According to r2SCAN+rVV10//rev-vdW-DF2, the reaction SiI3OCH3* → SiI2OCH3* + I* on Si-terminated NbSi2(10-12) precovered with 11.7 O per nm² (1.53 nm² cell) (remark: the same calculation in rev-vdW-DF2 missed its lab check on clean surfaces' barriers; the surface itself rearranges; the layer has a lower arrangement that the search missed; the layer rearranges into a higher form than its reference, and a lower one may exist; may include a further rebuilding of the surface) has an activation energy from the adsorbed reactant of 0.82 eV.
According to r2SCAN+rVV10, the reaction Si-H + NH3 → Si-NH2 + H2 of one molecule with one Si-H bond in a-Si:H with C_H = 10 at.% (simulation cell: H12Si108) (one 1.5 Å site chosen for a low transition-state energy, attacked Si having nearest neighbours H (1.50 Å) and Si (2.32, 2.36, 2.37 Å), leaving H having 1 Si) (remark: not checked against measurements; a learned potential made the glass; some cells of the glass have a lower form) has a relative energy ΔE of the reactant complex (free gas + empty glass = 0) of -0.13 eV.
At the r²SCAN level, an O atom (neighbours Ga at 1.85 Å (which has 4 O), Ga at 1.86 Å (4 O), Zn at 2.01 Å (4 O)) in a-In–Ga–Zn–O with cation ratio In:Ga:Zn = 2:3:1 (undefected host, quenched structure no. 5) (remark: not checked against measurements; a learned potential made the glass) shows an initial-state ΔBE(O 1s) vs. the O mean in the defect-free film of -0.07 eV.
According to r2SCAN+rVV10, Sr/Sn co-substituted wurtzite GaN with cation-site fractions of 16.7% Sr and 16.7% Sn (relaxed lattice parameters and positions (zero stress), one Ga32Sr8Sn8N48 SQS, no configurational averaging) (remark: the gap is narrow, which makes responses unsure) has a (Z*_11 + Z*_22)/2 of N, mean, with axis 3 along c of -2.74 e and a Z*_33(N), mean, with axis 3 along c of -2.82 e.
At the RPBE level, B substituting for Si at the coincidence interface of Si-terminated NiSi2(111) with Ta-terminated WC-type TaN(0001) (one solute atom per 0.88 nm², matched at 7:12 surface cells, rotated by 10.9°, TaN strained by -1% and -1%) (remark: the same calculation in r2SCAN missed its lab check; an idealized interface, with no sites tried inside the TaN; the conductor would break within itself first) shows a free-surface minus interface segregation energy per solute atom (Rice-Wang, negative = embrittling), with the solute on the NiSi2 fracture surface of 0.74 eV.
At the PBEsol on rescaled r2SCAN geometries level, O at a vacancy trap on the Ta sublattice of TiTaN2 (I4_1/amd, #141) (O with 1 Ti, 2 Ta, 3 N neighbours, one Ti relocated from its own site to a site of Ta) (remark: not checked against measurements; the real crystal is probably full of vacancies, unlike this ideal one; the lone vacancy reconstructs, with one Ti atom moved from its own site to a site of Ta) shows an interstitial O–vacancy binding energy without zero-point correction (positive = attractive) of 1.29 eV and a vacancy trap binding energy for the oxygen interstitial (attraction positive, r2SCAN ZPVE included) of 1.30 eV.
According to r²SCAN, a Si•(O₂Si) dangling bond near the Si(110)/SiO2 boundary (1.4 Å into the amorphous SiO2 from interface 1, total charge 0, reaction: Si-H + NH3 → Si-NH2 + H2) (remark: one path at one site in one model; an end point may not be fully relaxed; more than one step, with one saddle converged; not checked against measurements) has a back-reaction barrier, E_b,rev of 2.08 eV.
According to PBEsol on r2SCAN geometries, one extra W atom in amorphous SiC:H containing 42% H (charge 0 e, most stable site in each amorphous cell, cell-averaged) (remark: not checked against measurements; the glass is a bond-switching model) has a formation energy in the W-rich limit (bulk W reference) of 2.91 eV and an insertion energy relative to an isolated W atom of -6.24 eV.